Computed values

r2SCAN on r2SCAN+rVV10 geometries gives a surface Ru atom (bonded to O and 9 Ru, and to C of the adsorbate; 1.1 Å below the adsorbate-free surface's top heavy atom) beside the adsorbed product of the step RuCp2 → C10H9Ru* + H* (RuCp2 dissociates at a C-H bond of a ring) on (2×2)-O_hcp/Ru(0001) at θ_O = 0.25 (θ = 0.99 nm⁻²) (remark: the product may have lower forms) a net Bader charge of the ruthenium atom in the ground state of 0.31 e and a q_Bader(Ru) with the core hole (hole charge included) of -0.01 e.